compound, space group, case, functional, remark, result, expt.
CoCuW, I4mm, on the lattice of WRuCu, vdW-DF-cx, -, computed band gap 0.00 eV, -
Ni5SnAs2, Immm, -, HSE12s, -, computed band gap 0.00 eV, -
BeO, F-43m, -, DFT-PBEsol, -, static dielectric constant 7.0, BeO (P63mc): static permittivity 6.8 (99.5% BeO ceramic)
Li4O5U, I4/m, +1.5% biaxial strain in the (001) plane, r²SCAN+rVV10+SOC, -, "energy relative to the unstrained cell 2.251 meV/atom; mean in-plane stress, positive in tension 2.352 GPa", -
CCuNO, P63mc, -, DFT-r2SCAN, -, density 3.605 g/cm³; mean distance to the nearest neighbour 1.350 Å; lattice constant a 3.200 Å; lattice constant c 10.96 Å; mean distance from the O site to its first shell of neighbours 1.254 Å, -
Ag2LaSbTe3S, Pm, on the lattice of Na2LaSbTe3S, r²SCAN+D3(BJ)+SOC, -, mean electron effective mass 0.30 m_e, -
AgAl5CoCu, P3m1, -, OFR2, -, density of states within about 0.2 eV of the Fermi level 0.312 states/eV per atom, -
In4S3Se, Cm, -, MGGAC, -, hole mass (harmonic mean over directions) 0.403 m_e, -
C2Mn2Y, I4/mmm, spins alternating (110) planes, DFT-PBEsol, -, volume 11.3 Å³/atom, -
Al2ZrTaN4, P2/m, -, SevenNet-0 (machine-learned potential), without LO-TO splitting, highest zone-center phonon frequency 769 cm-1, -
BiK2Mg2Sb, P21/m, -, DFT-HSE06, -, volume 32.9 Å³/atom, -
Cu4GaZr, F-43m, -, DFT-HSE06, -, density of states within about 0.2 eV of the Fermi level 0.506 states/eV per atom; elastic constant C11 125.3 GPa; elastic constant C12 131.8 GPa; elastic constant C44 58.26 GPa, -
As2BaGeSr, P21, +1.5% biaxial strain in the (001) plane, MACE-MPA-0 (machine-learned potential), -, volume 31.0 Å³/atom, -
Cu2GeO4, C2/c, -1.5% biaxial strain in the (110) plane, DFT-PBEsol, doubtful: it relaxed to a cell whose proportions differ from the given one's by over 8%, volume 10.7 Å³/atom, -
LiRhSbY, F-43m, -, SevenNet-0 (machine-learned potential), -, lowest optical phonon at the zone centre (negative if imaginary) 98.19 cm⁻¹, -
Cr3Si (trichromium silicide), Pm-3n, +1% biaxial strain in the (001) plane, SCAN, -, "density of states within about 0.2 eV of the Fermi level 0.648 states/eV per atom; energy relative to the unstrained cell 3.665 meV/atom; mean in-plane stress, positive in tension 5.558 GPa", -